Calculated properties

When AlGaBa3Ge2 in Imm2 is calculated with DFT (r2SCAN), the number of electrons in occupied 5p states per Ba atom is 6.0, the centre of gravity of the occupied Ba 5p states with respect to the Fermi energy is -13.99 eV, the number of electrons in occupied 4s states per Ga atom is 1.2, the centre of gravity of the occupied Ga 4s states with respect to the Fermi energy is -6.43 eV, the number of electrons in occupied 4p states per Ga atom is 2.6 and the centre of gravity of the occupied Ga 4p states with respect to the Fermi energy is -2.46 eV.

We ran DFT (r2SCAN) on AgRh4La6 in Cmcm and found that its number of electrons in occupied 4d states per Ag atom is 9.8 and its centre of gravity of the occupied Ag 4d states with respect to the Fermi energy is -5.14 eV.

We ran DFT (r2SCAN) on La2Pd4AlSn in P-3m1 and found that its number of electrons in occupied 5d states per La atom is 2.0, its centre of gravity of the occupied La 5d states with respect to the Fermi energy is -2.51 eV, its number of electrons in occupied 4f states per La atom is 0.2, its centre of gravity of the occupied La 4f states with respect to the Fermi energy is -2.33 eV, its number of electrons in occupied 4d states per Pd atom is 9.3 and its centre of gravity of the occupied Pd 4d states with respect to the Fermi energy is -3.33 eV.

We ran DFT (r2SCAN) on In4CoSc5 in P4/mmm and found that its number of electrons in occupied 5p states per In atom is 2.5 and its centre of gravity of the occupied In 5p states with respect to the Fermi energy is -2.58 eV.